First-principles data

* reaction CH3OH* → CH3* + OH* on Rh(211) precovered with 1.7 hfac per nm², 1.78 nm² cell, hfac: hexafluoroacetylacetonate: r²SCAN+rVV10//rev-vdW-DF2 (remark: the same calculation in rev-vdW-DF2 missed its lab check on clean surfaces' barriers; the layer has a lower arrangement that the search missed; the search may have missed a lower arrangement of the layer; the slab's lower magnetic state isn't used; the clean surface's cell may differ in width) energy of the transition state less that on the clean surface, both relative to the gas -0.31 eV
* dissociation of adsorbed N(CH3)2 into adsorbed CH3NCH2 and H on the N-covered, Si-terminated Mo3Si(110) surface (14.8 N nm⁻²), lateral cell area: 1.35 nm²: rev-vdW-DF2 (remark: this method missed its lab check on clean surfaces' barriers; the layer has a lower arrangement that the search missed; the surface itself rearranges; counts from the reactant's rearranged layer; may include a further rebuilding of the surface) energy of the transition state less that on the clean surface, both relative to the gas -0.97 eV
* cleavage of SiHCl3* into SiCl3* + H* on a NiSi2(111) slab terminated by Si and pre-covered by 7.8 CO per nm², lateral cell area: 1.15 nm²: RPBE//rev-vdW-DF2 (remark: the layer has a lower arrangement that the search missed; counts from the reactant's rearranged layer; the top may be too high, as its layer is in a higher form than the reactant's; the layer is metastable; only an estimate, as no saddle converged; it binds differently on the clean surface) energy of the transition state less that on the clean surface, both relative to the gas 0.34 eV
* the reaction HCOOH* → CHOH* + O* on Mo(110) precovered with 1.1 PhMe per nm², 1.75 nm² cell: optB88-vdW//rev-vdW-DF2 (remark: the same calculation in rev-vdW-DF2 missed its lab check on clean surfaces' barriers; the clean surface's cell may differ in width) energy of the transition state less that on the clean surface, both relative to the gas 0.11 eV
* reaction Ir(EtCp)(chd)* → Ir(EtCp)* + chd* on Ir(211) precovered with 7.7 NH per nm², 1.82 nm² cell, chd: 1,3-cyclohexadiene: rev-vdW-DF2 (remark: this method missed its lab check on clean surfaces' barriers; the barrier may be too high, as the path starts above the reactants' lowest state; it binds differently on the clean surface; the clean surface's value is doubtful) energy of the transition state less that on the clean surface, both relative to the gas 3.41 eV
* conversion of adsorbed HCOOH to adsorbed CHOH plus adsorbed oxygen on Ru(0001) covered beforehand by 1.3 DMBD per nm², 1.59 nm² cell, dmbd: 2,3-dimethylbutadiene: optB88-vdW//rev-vdW-DF2 (remark: the same calculation in rev-vdW-DF2 missed its lab check on clean surfaces' barriers; the clean surface's cell may differ in width) energy of the transition state less that on the clean surface, both relative to the gas -0.02 eV
* reaction Ni(acac)2* → Ni(CH3C(O)CC(CH3)O)(acac)* + H* on Al/Ni-terminated NiAl(110) precovered with 1.8 CH3CH(CH2)CH3 per nm², 1.64 nm² cell, acac: acetylacetonate: RPBE//rev-vdW-DF2 energy of the transition state less that on the clean surface, both relative to the gas 0.23 eV
* dissociation of adsorbed SiH2I2 into adsorbed SiHI2 and H on the Cl-covered, Si-terminated TaSi2(10-12) surface (9.2 Cl nm⁻²), lateral cell area: 1.53 nm²: r²SCAN+rVV10//rev-vdW-DF2 (remark: the same calculation in rev-vdW-DF2 missed its lab check on clean surfaces' barriers; the layer has a lower arrangement that the search missed; the surface itself rearranges; counts from the reactant's rearranged layer; the top may be too high, as its layer is in a higher form than the reactant's; may include a further rebuilding of the surface; the layer is metastable; it binds differently on the clean surface; the clean surface's value is doubtful) energy of the transition state less that on the clean surface, both relative to the gas 3.10 eV
* reaction Al(CH3)* → Al* + CH3* on Al-terminated γ-TiAl(110) precovered with 11.0 C per nm², lateral cell area: 1.37 nm²: r²SCAN+rVV10//rev-vdW-DF2 (remark: the same calculation in rev-vdW-DF2 missed its lab check on clean surfaces' barriers; the layer has a lower arrangement that the search missed; the saddle has no imaginary mode on a rigid slab; the surface itself rearranges; counts from the reactant's rearranged layer; may include a further rebuilding of the surface; the slab's lower magnetic state isn't used) energy of the transition state less that on the clean surface, both relative to the gas -0.82 eV
* SiHCl3* → SiCl3* + H* on Ni/Si-terminated NiSi(111) with 0.6 iPr-dad per nm², 1.54 nm² cell, iPr-dad: 1,4-diisopropyl-1,4-diazabutadiene: r²SCAN+rVV10//rev-vdW-DF2 (remark: the same calculation in rev-vdW-DF2 missed its lab check on clean surfaces' barriers; the clean surface's cell may differ in width) energy of the transition state less that on the clean surface, both relative to the gas -0.11 eV
* reaction Cu(hfac)(vtms)* → Cu(hfac)* + vtms* on Al-terminated θ-CuAl2(001) precovered with 1.6 CH3CH(CH2)CH3 per nm², 1.83 nm² cell, hfac: hexafluoroacetylacetonate, vtms: vinyltrimethylsilane, SiC5H12: optB88-vdW//rev-vdW-DF2 (remark: the same calculation in rev-vdW-DF2 missed its lab check on clean surfaces' barriers; the layer has a lower arrangement that the search missed; the barrier may be too high, as the path starts above the reactants' lowest state; the saddle has no imaginary mode on a rigid slab; the layer rearranges into a lower form than its reference; the clean surface's value is doubtful) energy of the transition state less that on the clean surface, both relative to the gas -0.45 eV
* the reaction Si3H8* → SiH3SiHSiH3* + H* on Co/Si-terminated CoSi(100) precovered with 2.6 acac per nm², 1.56 nm² cell, acac: acetylacetonate: optB88-vdW//rev-vdW-DF2 (remark: the same calculation in rev-vdW-DF2 missed its lab check on clean surfaces' barriers; the clean surface's cell may differ in width; the clean surface's value is doubtful) energy of the transition state less that on the clean surface, both relative to the gas 1.70 eV